{"formula": "Hf3PtS2Se6", "sg": "#10", "xc": "PET-OMat-S+D3(BJ) (machine-learned potential)", "bulk modulus [GPa]": 40}